breakdown of CHCH(CH)O already adsorbed on iridium (100) into CHCHO* and CH*; rev-vdW-DF2; transition-state C–C bond length for the bond being broken 2.03 Å; TS imaginary mode frequency with a frozen slab (absolute value) 502 cm^-1; Bader charge on the adsorbate in the transition state (net) -0.65 e; zero-point energy correction to the forward activation energy -0.07 eV
breakdown of CCHCHCHC already adsorbed on rhodium (100) into CHCHCHC* and adsorbed C; rev-vdW-DF2; transition-state C–C bond length for the bond being broken 2.04 Å; TS imaginary mode frequency with a frozen slab (absolute value) 433 cm^-1; Bader charge on the adsorbate in the transition state (net) -0.85 e; zero-point energy correction to the forward activation energy -0.07 eV
CCCHCHCC* dissociation into CHCHCC* and C2* on the Si/Ti-terminated Ti5Si3(0001) surface; rev-vdW-DF2 (remark: the program warned about an electronic state); transition-state C–C bond length for the bond being broken 1.92 Å; TS imaginary mode frequency with a frozen slab (absolute value) 246 cm^-1; Bader charge on the adsorbate in the transition state (net) -4.25 e; zero-point energy correction to the forward activation energy -0.06 eV